DFT results

Compound & Space group & Functional & Remark & Result & lab value \\
\hline
Ni6Ir7 & R-3m & r²SCAN & - & net magnetic moment 0.00 μB/atom & - \\
Al$_{3}$RuNb$_{2}$ & P6$_{3}$/mmc & phonons alone in r2SCAN, at 300 K & - & mean free path of electrons at 300 K in r2SCAN 3.6 nm & - \\
Mo$_{2}$MgLa$_{4}$O$_{12}$ & C2/m & r²SCAN & - & density 5.76 g/cm³; energy above competing phases 96 meV/atom; cohesive energy 6.38 eV/atom & - \\
Rh$_{7}$Cr$_{3}$ & C2/m & r²SCAN & - & net magnetic moment 0.00 μB/atom & - \\
In$_{5}$Zr$_{4}$ & I4/mmm & r²SCAN & - & formation energy -0.36 eV/atom & - \\
Fe5Ir3 & Cmmm & r2SCAN+DMFT at 600 K with a fixed double counting & - & daylight transmittance of a metal's 10 nm film by DMFT 16 %; paramagnet's gap in DMFT's optics 0.0 eV; weight of the conductivity under 0.5 eV by DMFT, as a share of the bands' 58 %; absorption coefficient at 5000 nm by DMFT 37.7 per μm; reflectance at 5000 nm by DMFT 88 %; solar absorptance of a flat surface by DMFT 28.5 % & - \\
Sn$_{4}$CoLa$_{2}$ & Amm2 & r²SCAN & - & volume 26.6 Å³/atom & - \\
Zn$_{2}$CaSr & Pmc2$_{1}$ & r²SCAN & - & formation energy -0.22 eV/atom & - \\
BaBAsO5 & P3121 & HSE06, of the electrons alone, at long wavelengths & - & birefringence 0.034; refractive index 1.683 & - \\
orthorhombic Nd$_{2}$S$_{3}$ & - & r2SCAN, harmonic & - & lowest optical phonon at Γ (negative if imaginary) by r2SCAN 48 cm⁻¹; highest phonon at Γ without the LO shift by r2SCAN 327 cm⁻¹; lowest phonon among the waves that double the cell (negative if imaginary) by r2SCAN 28 cm⁻¹; most imaginary phonon (negative, or 0 if there is none) by r2SCAN 0 cm⁻¹; top of the phonon spectrum by r2SCAN 328 cm⁻¹; mean phonon frequency by r2SCAN 180 cm⁻¹ & - \\
WNb$_{3}$ & Fm$\bar{3}$m & r²SCAN & - & net magnetic moment 0.00 μB/atom & - \\
D-type Er$_{2}$Si$_{2}$O$_{7}$ & - & r²SCAN & - & lattice thermal conductivity in its best direction at 300 K by the Boltzmann equation in r2SCAN 7.23 W/(m K) & - \\
olivine Mn$_{2}$GeS$_{4}$ & - & Meep, on r2SCAN with the gap of HSE06 & - & wire-grid extinction ratio at 193 nm 34.6 dB; wire-grid transmittance at 193 nm 23 % & - \\
Hg$_{6}$Th (0001) & R$\bar{3}$ & r²SCAN & - & surface energy 0.41 J/m2 & - \\
KHgP3O9 & P212121 & r2SCANh & - & electronic permittivity 2.60; lowest optical vibration at Γ 36 cm⁻¹; highest vibration at Γ, with the longitudinal shift 1327 cm⁻¹ & - \\
Rb$_{3}$TaO$_{8}$ & I$\bar{4}$2m & HSE & - & net magnetic moment 0.00 μB/atom & - \\
VCsTeO$_{6}$ & Imma & r²SCAN & - & shear modulus 100 GPa; Young's modulus 240 GPa & - \\
GaPd$_{3}$Sc$_{2}$ (10$\bar{1}$2) & P$\bar{3}$m1 & r²SCAN & - & work function 3.85 eV & - \\
GaPtNi$_{2}$ (111) & P4/mmm & r²SCAN & - & work function 4.87 eV & - \\
NbTl$_{2}$RbO$_{4}$ & Imm2 & r²SCAN & - & density 5.91 g/cm³; cohesive energy 4.75 eV/atom & - \\
ZnCd$_{4}$S$_{5}$ & R3m & a fit to the RPA's screening (on r2SCAN's bands) & - & inverse range of the screening 1.23 Å⁻¹ & - \\
Ti4GeSi7 & I212121 & isotropic Eliashberg theory in r2SCAN & - & superconducting temperature by isotropic Eliashberg theory in r2SCAN 0.0 K & - \\
IrBi2O6 & #136 & r²SCAN & - & net magnetic moment 0.00 μB/atom & - \\
Hg$_{5}$Tl$_{2}$Te$_{8}$ & I$\bar{4}$m2 & r2SCAN+rVV10 & - & bulk modulus 33 GPa & - \\
ZnHgMg$_{2}$Te$_{4}$ & I$\bar{4}$2m & r2SCAN+rVV10 & - & formation energy -0.67 eV/atom & - \\
Cu$_{2}$CaO$_{2}$ & I4$_{1}$/amd & r2SCAN+rVV10 & - & density 5.15 g/cm³; energy above competing phases 87 meV/atom; cohesive energy 4.80 eV/atom & - \\
Sc2InSn3 & I41/amd & r²SCAN & - & volume 23.2 Å³/atom & - \\
CoAsS & Pca2$_{1}$ & r²SCAN & - & theoretical band gap 1.11 eV & band gap 0.6 eV (cobaltite, 298 K) \\
Al$_{3}$MnTa$_{2}$ & R$\bar{3}$m & r2SCAN, with independent particles & - & film's extinction coefficient k at 365 nm 2.61; film's refractive index n at 365 nm 2.62 & - \\
Na2Se2O7 & P-1 & r²SCAN & - & formation energy -1.16 eV/atom & Na2Se2O7 (phase not stated): formation enthalpy -1320.2 kJ/mol, or -1.2439 eV/atom (298.15 K, neutralisation calorimetry) \\
AlGaFe$_{3}$ (01$\bar{1}$2) & R$\bar{3}$m & r²SCAN & perhaps lowered by a distortion & surface energy 1.68 J/m2 & - \\
As & R-3m & r²SCAN & - & density 4.37 g/cm³; energy above competing phases -3 meV/atom; cohesive energy 2.87 eV/atom & As (gray, R-3m): density 5.78 g/cm³ (298 K) \\